First-principles data

1. Cs₃SrPu₂O₉ (space group Cm, monoclinic): r²SCAN+U Pu–O nearest-neighbor distance 1.90 angstrom, Sr–O nearest-neighbor distance 2.44 angstrom, Cs–O nearest-neighbor distance 3.08 angstrom
2. CuIn₂ (space group Fddd, orthorhombic): r2SCAN meta-GGA Cu–In nearest-neighbor distance 2.70 angstrom
3. Fr₂Mg₃F₈ (space group C2/m, monoclinic): r2SCAN meta-GGA Mg–F nearest-neighbor distance 1.97 angstrom, Fr–F nearest-neighbor distance 2.87 angstrom
4. Cr₂Rh₃ (space group I4/mmm, tetragonal): r2SCAN meta-GGA Cr–Rh nearest-neighbor distance 2.65 angstrom
5. MgFeZn (space group Imma, orthorhombic): r2SCAN meta-GGA Fe–Zn nearest-neighbor distance 2.53 angstrom, Mg–Fe nearest-neighbor distance 2.92 angstrom
6. Na₂CuPdF₈ (space group Cmmm, orthorhombic): r2SCAN meta-GGA Cu–F nearest-neighbor distance 1.82 angstrom, Pd–F nearest-neighbor distance 1.91 angstrom, Na–F nearest-neighbor distance 2.21 angstrom
7. In2CrF6 (space group P-1): r²SCAN+U Cr–F nearest-neighbor distance 1.98 angstrom, In–F nearest-neighbor distance 2.06 angstrom
8. K₂LaSmSe₄ (space group P2/m, monoclinic): r²SCAN+rVV10 Sm–Se nearest-neighbor distance 2.94 angstrom, La–Se nearest-neighbor distance 3.01 angstrom, K–Se nearest-neighbor distance 3.28 angstrom
9. Ti₃NSe₃ (space group P2₁/m, monoclinic): r2SCAN meta-GGA Ti–N nearest-neighbor distance 2.04 angstrom, Ti–Se nearest-neighbor distance 2.47 angstrom
10. Sr₂HgBr₆ (space group P2₁/c, monoclinic): r²SCAN+rVV10 Hg–Br nearest-neighbor distance 2.68 angstrom, Sr–Br nearest-neighbor distance 3.08 angstrom
11. ZnNiPuO₆ (space group C2/c, monoclinic): r²SCAN+U Ni–O nearest-neighbor distance 1.87 angstrom, Pu–O nearest-neighbor distance 1.94 angstrom, Zn–O nearest-neighbor distance 2.06 angstrom
12. K₂Au₂NpTe₄ (space group C2/m, monoclinic): r²SCAN+rVV10 Au–Te nearest-neighbor distance 2.77 angstrom, Np–Te nearest-neighbor distance 3.10 angstrom, K–Te nearest-neighbor distance 3.47 angstrom
13. Y₅Ag₄Ga (space group P4/mmm, tetragonal): r2SCAN meta-GGA Y–Ga nearest-neighbor distance 3.10 angstrom, Y–Ag nearest-neighbor distance 3.13 angstrom
14. La₃Al₃Sn₂ (space group Cmcm, orthorhombic): r2SCAN meta-GGA nearest-neighbour spacing d(Al–Al) 2.48 angstrom, Al–Sn nearest-neighbor distance 2.69 angstrom, La–Al nearest-neighbor distance 3.19 angstrom
15. Y2ZrCo2 (space group P4/mbm): r2SCAN meta-GGA nearest-neighbour spacing d(Co–Co) 2.19 angstrom, Zr–Co nearest-neighbor distance 2.69 angstrom, Y–Co nearest-neighbor distance 3.01 angstrom
16. CuMg₁₄NiO₁₆ (space group Pmmm, orthorhombic): r²SCAN+U Cu–O nearest-neighbor distance 2.03 angstrom, Ni–O nearest-neighbor distance 2.04 angstrom, Mg–O nearest-neighbor distance 2.06 angstrom
17. Tl₃ScSb₂S₆ (space group C2/m, monoclinic): r²SCAN+rVV10 Sc–S nearest-neighbor distance 2.61 angstrom, Sb–S nearest-neighbor distance 2.73 angstrom, Tl–S nearest-neighbor distance 3.14 angstrom
18. Sr₂Cu₉Al (space group Cmmm, orthorhombic): r2SCAN meta-GGA nearest-neighbour spacing d(Cu–Cu) 2.48 angstrom, Cu–Al nearest-neighbor distance 2.51 angstrom, Sr–Cu nearest-neighbor distance 3.03 angstrom
19. LaIrSb₂ (space group Cmmm, orthorhombic): r²SCAN+rVV10 Ir–Sb nearest-neighbor distance 2.66 angstrom, La–Ir nearest-neighbor distance 2.93 angstrom
20. V₄Si₄O₁₃ (space group P1̄, triclinic): r²SCAN+U Si–O nearest-neighbor distance 1.58 angstrom, V–O nearest-neighbor distance 1.95 angstrom
21. TlLaSn₂Cl₈ (space group P1̄, triclinic): r²SCAN+rVV10 Sn–Cl nearest-neighbor distance 2.53 angstrom, La–Cl nearest-neighbor distance 2.77 angstrom, Tl–Cl nearest-neighbor distance 3.12 angstrom
22. TlAgThBr6 (space group P-31c): r²SCAN+rVV10 Th–Br nearest-neighbor distance 2.85 angstrom, Ag–Br nearest-neighbor distance 2.87 angstrom, Tl–Br nearest-neighbor distance 3.24 angstrom
23. LuNiGe₂ (space group Immm, orthorhombic): r2SCAN meta-GGA Ni–Ge nearest-neighbor distance 2.32 angstrom, Lu–Ge nearest-neighbor distance 2.85 angstrom, Lu–Ni nearest-neighbor distance 3.05 angstrom
24. HgNiPuO6 (space group C2/c): r²SCAN+U Ni–O nearest-neighbor distance 1.86 angstrom, Pu–O nearest-neighbor distance 1.88 angstrom, Hg–O nearest-neighbor distance 2.01 angstrom
25. Sr₂Au₆Al (space group Fm3̄m, cubic): r2SCAN meta-GGA Au–Al nearest-neighbor distance 2.56 angstrom, Sr–Au nearest-neighbor distance 3.29 angstrom
26. BaLaI₄ (space group C2/c, monoclinic): r²SCAN+rVV10 La–I nearest-neighbor distance 3.34 angstrom, Ba–I nearest-neighbor distance 3.49 angstrom
27. C₁₂H₁₂CdN₁₀O₂ (space group P2₁/c, monoclinic): r²SCAN+rVV10 O–H nearest-neighbor distance 0.99 angstrom, C–H nearest-neighbor distance 1.08 angstrom, nearest-neighbour spacing d(N–N) 1.31 angstrom, C–N nearest-neighbor distance 1.34 angstrom, nearest-neighbour spacing d(C–C) 1.38 angstrom, Cd–O nearest-neighbor distance 2.32 angstrom
28. YMn6AlGe5 (space group P-6m2): r2SCAN meta-GGA nearest-neighbour spacing d(Ge–Ge) 2.53 angstrom, Mn–Ge nearest-neighbor distance 2.55 angstrom, Mn–Al nearest-neighbor distance 2.58 angstrom, Y–Ge nearest-neighbor distance 2.88 angstrom
29. Sr₂CrAmO₆ (space group P2₁/c, monoclinic): r²SCAN+U Cr–O nearest-neighbor distance 1.99 angstrom, Am–O nearest-neighbor distance 2.13 angstrom, Sr–O nearest-neighbor distance 2.51 angstrom
30. Sr₃Pd₂Al₉ (space group Immm, orthorhombic): r2SCAN meta-GGA Pd–Al nearest-neighbor distance 2.57 angstrom, nearest-neighbour spacing d(Al–Al) 2.70 angstrom, Sr–Al nearest-neighbor distance 3.24 angstrom
31. TlBiMn₂O₆ (space group R3, rhombohedral): r²SCAN+U Mn–O nearest-neighbor distance 1.91 angstrom, Tl–O nearest-neighbor distance 2.23 angstrom, Bi–O nearest-neighbor distance 2.37 angstrom
32. LaVON (space group P4/nmm, tetragonal): r2SCAN meta-GGA V–N nearest-neighbor distance 2.00 angstrom, La–O nearest-neighbor distance 2.35 angstrom